Computed values

compound  symmetry  functional  B_0 [GPa]  experimental value
rutile SnO2  P42/mnm  vdW-DF3-opt2  185  bulk modulus = 212.3 GPa (cassiterite (rutile structure), 298 K, adiabatic)